With PBE0-D3(BJ), we obtain for gaseous PI a P-I bond length (central atom to ligand) of 2.370 Å, a q(P) of the central atom, IAO of -0.03 e and a q(P) of the central atom from Bader analysis of 0.14 e. Calculations on gaseous PI⁺ (doublet, cation of: phosphorus monoiodide) with ωB97X-D3(BJ) yield an interatomic distance d(P-I) of 2.228 Å.